| Compound | Symmetry | Method | Lowest ω_opt(Γ) (< 0 if imaginary) [cm⁻¹] |
|---|---|---|---|
| BaCaSn2O6 | P4/mmm | DFT-PBE | -125.8 |
| cuprite (Cu2O) | - | PBEsol+SOC | 67.91 |